DFT results

Formula; Symmetry; Method; Net moment [μB/atom]
Pt₂PdS₆; P3̄1m; HSE06+D3; 0.00